Computed values

TlGeClF2 (No. 11) by PBE => enthalpy of formation -1.7 eV per atom
ordered Na0.5Li1.5SO4 (No. 4) by r2SCAN => enthalpy of formation -2.0 eV per atom
Cs2KSc3Hf2S10 (No. 12) by r²SCAN+rVV10 => enthalpy of formation -2.0 eV per atom
AgI (Pc) by r²SCAN+D4 => enthalpy of formation -0.2 eV per atom; vs observed: AgI (hexagonal, P63mc): formation enthalpy -14.9 kcal/mol
SrIn2P2 (No. 166) by r2SCAN => enthalpy of formation -0.8 eV per atom
LuFeB2 (No. 62) by PBE => enthalpy of formation -0.6 eV per atom
PtCuIn3Sn (No. 25) by PBEsol => enthalpy of formation -0.3 eV per atom
NbTeCl (No. 160) by r²SCAN+rVV10 => enthalpy of formation -1.0 eV per atom
CsIn6Sn (No. 166) by r2SCAN => enthalpy of formation -0.1 eV per atom
Si2Cl3F (No. 8) by r²SCAN+rVV10 => enthalpy of formation -1.5 eV per atom
LiTaO2 (R3m) by PBEsol => enthalpy of formation -2.4 eV per atom
ZnGeN2 (C222) by HSE06 => enthalpy of formation -0.2 eV per atom